Calculated properties

compound & symmetry & case & method & remark & result \\
\hline
L11 CoPt & R-3m & double counting: fixed, bands: r2scan, kelvin: 300 & r2SCAN+DMFT at 300 K with a fixed double counting & - & relative change in ρ at one-tenth of the assumed scattering rate 32 %; electronic contribution to the thermal conductivity of the paramagnetic phase at 300 K (DMFT) 36.4 W/(m K) \\
Ca₉FeO₁₀ & C2/m & - & r2SCAN+U & the magnetic order is undecided & magnetic moment 0.2 μB/atom \\
ZrSn₃O₈ & P2 & - & DFT-r2SCAN & - & bulk modulus 191 GPa \\
BaSr₃Sc₂Ga₂O₁₀ & P1 & - & DFT-r2SCAN & - & calculated E_g^dir 3.49 eV \\
Mg₁₂GaP₃N₄ & P4/mmm & - & DFT-r2SCAN & - & largest atom-resolved magnetic moment 0.10 μ_B; saturation magnetisation μ_0M_s 0.02 T; abs((N_↑ − N_↓)/(N_↑ + N_↓)) at E_F 77 % \\
CdI & P63/mmc & - & r2SCAN+rVV10 & - & bulk modulus 16 GPa \\
RuAl3 & I4/mmm & - & DFT-r2SCAN & - & bulk modulus 161 GPa \\
LaNb₇O₁₉ & P321 & - & DFT-HSE06 & - & ΔE_f -2.9 eV atom⁻¹ \\
NaW(O2)F5 & Fmm2 & (100) surface & r2SCAN+U+rVV10 & - & surface energy per unit area 0.1 J m-2 \\
BiAl₂S₄ & P4/nnc & - & DFT-r2SCAN & - & rigidity modulus 21 GPa; Young's modulus (Y) 50 GPa \\
InMoO₃ & R3c & - & r2SCAN+U & - & ΔE_f -1.9 eV atom⁻¹ \\
LaGaGeO₅ & Pbam & - & DFT-HSE06 & - & calculated band gap 4.5 eV \\
Ti₃NbN₄ & R-3m & - & DFT-r2SCAN & - & volumetric mass density 6.21 g cm⁻³; formation energy with respect to competing phases 2 meV per atom; E_coh per atom 6.74 eV atom⁻¹; DOS(E_F) 0.33 per eV per atom \\
Rb₄Si₅O₁₂ & P4₂/n & - & DFT-r2SCAN & - & volumetric mass density 3.19 g cm⁻³; formation energy with respect to competing phases -3 meV per atom; E_coh per atom 5.66 eV atom⁻¹ \\
InSiPS & Cmc21 & - & r2SCAN+rVV10 & - & ΔE_f -0.4 eV atom⁻¹ \\
K₂HgZn₂GeTe₆ & C2/c & (1 1 0) slab & r2SCAN+rVV10 & - & surface energy per unit area 0.3 J m-2 \\